Simulation summary

- In4P3Te (Pm-3m): TM (remark: doubtful: the cell and its end members may not have kept one structure) mixing enthalpy with respect to Fm-3m InTe and Fm-3m InP 83.29 meV atom⁻¹